Calculated properties

ZnBeSe2 (P-4m2, #115) by r2SCAN+rVV10 → mean atomic volume 19.7 Å3/atom
RuOs3Al12 (P-6m2, #187) by HSE06 → mean atomic volume 15.3 Å3/atom
KNa3Si8 (P6/mmm) by r2SCAN → magnetic moment per atom 0.00 μ_B/atom
Cd3MnO4 (I4/mmm, #139), double counting: following, kelvin: 600 by r2SCAN+DMFT at 600 K, paramagnetic → largest persistent on-site moment along one axis in the paramagnetic DMFT solution 4.90 Bohr magnetons, maximum root-mean-square z component of the instantaneous local moment in DMFT 4.87 Bohr magnetons
CsSbTe4 (P21/c, #14), temperature: 300 by r2SCAN+rVV10 → lattice contribution to the c-axis thermal conductivity at room temperature from Boltzmann transport theory at the r2SCAN level 0.43 W/m·K
HgPb2 (P-3m1, #164) by r2SCAN → magnetic moment per atom 0.00 μ_B/atom
YV(BO3)2 (R-3, #148), temperature: 300 by Boltzmann equation in the hybrid HSE06 (remark: without scattering by spins) → mean phonon thermal conductivity at room temperature from Boltzmann transport with the HSE06 hybrid functional 10.38 W/m·K, smallest eigenvalue of κ_lat (HSE06, phonon BTE, T = 300 K) 9.47 W/m·K, anisotropy factor κ_lat(max)/κ_lat(min) at room temperature from the BTE with the HSE06 hybrid functional 1.14
Cd2Sn2AsP3 (C2, #5) by r2SCAN+rVV10 → E_f -0.17 eV/atom
Ba3MgTe2S3 (Imm2, #44) by r2SCAN+rVV10 → mean atomic volume 32.2 Å3/atom
K2SeS4 (P212121) by a learned potential, on a structure that the potential relaxed and DFT didn't → MLIP-relaxed volume (no DFT relaxation) 30.51 Å3/atom, E_f (MLIP energy and geometry, not DFT-relaxed) -0.624 eV/atom, energy relative to competing phases from a machine-learning potential, on a geometry optimized with the potential but not with DFT 79 meV atom⁻¹
SiSe (Cmc21) by HSE06, on the structure from r2SCAN+D4 → ε∞ (HSE06) 12.44
Al2N3H3 (Cmc21) by r2SCAN → electronic dielectric constant 3.37, min. optical phonon freq. (Γ point) 187 cm^-1, max. Gamma-point phonon frequency (incl. LO/TO splitting) 3403 cm^-1, average polar-mode frequency ⟨ω⟩ 386 cm^-1
zinc-blende BeO by r2SCAN → density 3.04 g cm⁻³, energy above the convex hull of competing phases 7 meV atom⁻¹, cohesion energy 6.29 eV/atom [experiment: BeO (P63mc): density = 3 g/cm³ (fiber), cohesive energy = 6.07 eV per atom (atomization enthalpy at 298 K, from measured heats, thermochemical cycle)]
Sb4Se5S (P21, #4) by r2SCAN+rVV10 → E_f -0.26 eV/atom
gamma-Ni2SiO4 by r2SCAN → magnetic moment per atom 0.00 μ_B/atom
NaAu3Ga4S8 (C2, #5) by r2SCANh → calculated smallest direct gap 1.97 eV, calculated Eg^SOC 1.84 eV, density 5.04 g cm⁻³, energy above the convex hull of competing phases 33 meV atom⁻¹
Sc3ZnAl7Ge (Pmmm, #47), (113) facet by r2SCAN → electron work function 4.29 eV
Cu2HgTiSe4 (P-42m), (100) surface by r2SCAN → valence band maximum below the vacuum level 5.01 eV
LiCuSb (F-43m, #216) by PBEsol → magnetic moment per atom 0.00 μ_B/atom
ZnGa3SnN5 (P21, #4) by r2SCAN → E_f -0.42 eV/atom
Fe7Ru2Si9 (P-3m1), spin-orbit: if heavy by r2SCAN → logarithmic average phonon frequency ω_log in r2SCAN, including any spin-orbit correction 19.1 meV, λ⟨ω²⟩ 67 meV²
ZnSnSe3 (I-42d) by r2SCAN+rVV10 → magnetic moment per atom 0.00 μ_B/atom
Cs2AuPO4 (C2/m, #12) by HSE06 → calculated band gap 3.86 eV
Zr7N6 (R-3) by r2SCAN → magnetic moment per atom 0.00 μ_B/atom
Pr2ZnGe4 (Pnma, #62) by r2SCAN, for the best-conducting or the mean polarisation (remark: above a zero of ε1 at 2.96 eV that is too damped to count) → lowest plasmon energy (best-conducting or mean polarization) 14.98 eV
MgSn2F6 (Pmn21) by DD-r2SCANH with spin-orbit coupling → offset of the lowest direct gap above the band gap computed with DD-r²SCANH 0.09 eV
Li2CuAl (F-43m, #216) by PBEsol → bulk modulus B 59 GPa
Cu3HgZn2GaSiTe8 (P2, #3) by derived from AMSET without the carriers' screening of phonons (r2SCAN's bands fitted to HSE06's, with spin-orbit coupling), and from the phonons' Boltzmann equation (r2SCAN) → p-type zT_max at 600 K with κ_lat extrapolated from 300 K 0.69
Mn2GeO4 (Fd-3m, #227) by r2SCAN+U → mean atomic volume 11.2 Å3/atom
AlB2-type BaGa2 by r2SCAN → bulk resistivity at room temperature 84.5 μΩ·cm
Ti2Co2SnTe (P-4m2) by HSE06 → calculated band gap 1.32 eV
Ni14BeGe5 (P4/nmm), (101) surface, no spin by r2SCAN → γ_surf 2.00 J/m2